crystal & space group & case & method & result \\
\hline
Zn3PI3 & Pm & -3.6% uniaxial strain along [100], other dimensions held & GGA-PBEsol & computed smallest direct gap 1.992 eV \\
trigonal BaCe$_{2}$Se$_{3}$ & P$\bar{3}$m1 & - & GGA-PBEsol & bulk modulus 59 GPa \\
orthorhombic TiMo$_{2}$ & Fmmm & - & revTPSS & density of states within about 0.2 eV of the Fermi level 1.026 states/eV per atom; mean Fermi velocity 4.568 10⁵ m/s \\
WTaNbAl9 & Fmm2 & - & GGA-PBEsol & lowest optical phonon at the zone centre (negative if imaginary) 67.75 cm⁻¹; electron-phonon coupling constant λ 0.526; electrons' mean free path at 300 K 5.298 nm \\
monoclinic Pb$_{6}$S$_{2}$SeTe$_{3}$ & C2/m & - & GGA-PBEsol & lowest optical phonon at the zone centre (negative if imaginary) 35.43 cm⁻¹; mean lattice thermal conductivity at 300 K 1.212 W/(m K); mean lattice thermal conductivity at 300 K with a single isotope of each element 1.213 W/(m K) \\
cubic Sr$_{3}$GaO & Pm$\bar{3}$m & - & GGA-PBEsol & density of states within about 0.2 eV of the Fermi level 1.023 states/eV per atom; shear modulus (Hill average) 19.86 GPa; Young's modulus (Hill average) 51.59 GPa; elastic constant C11 56.16 GPa; elastic constant C12 35.97 GPa; elastic constant C44 31.17 GPa \\
IrN2 & P21/c & -1.2% uniaxial strain along [010] & GGA-PBEsol & energy relative to the unstrained cell 3.570 meV/atom; uniaxial stress, positive in tension -10.66 GPa \\
orthorhombic Ba$_{2}$Zn$_{4}$Bi$_{3}$P & C222 & -1.5% biaxial strain parallel to (001) & r²SCAN & longest distance from P to its first shell of neighbours 2.572 Å; strain normal to the (001) plane 0.745 % \\